First-principles data

gaseous MoH(OSi(NH2)3)(CO)5 was studied in ωB97X-D3(BJ), where its electric dipole moment equals 1.88 D.
the reaction Al(CH3CH(CH2)CH3)(Cp)* → Al(Cp)* + CH3CH(CH2)CH3* on Al-terminated Al3Ti(110) was studied in r²SCAN+rVV10//rev-vdW-DF2 (remark: the same calculation in rev-vdW-DF2 missed its lab check; no saddle, as the path falls straight to the products), where its forward barrier on the proposed reaction coordinate, measured from the adsorbed reactant equals 0.09 eV.
Within r²SCAN-D4//ωB97X-D3(BJ), the gas-phase dissociative ionization e⁻ + AlCl(OSiMe3) → AlCl + OSiMe3⁺ (rearranged) + 2 e⁻ (remark: not checked against measurements) is found to have an Eth (thermochemical, 0 K) of 9.95 eV.
interstitial H in amorphous In-Ga-Zn oxide (In:Ga:Zn = 10:1:1) was studied in DFT-r2SCAN (remark: a learned potential made the glass; not checked against measurements; the RPA puts such levels lower in energy), where its RMS deviation of the transition level E(+1/-1) from its site average (only the hydride considered at q = -1) equals 0.17 eV.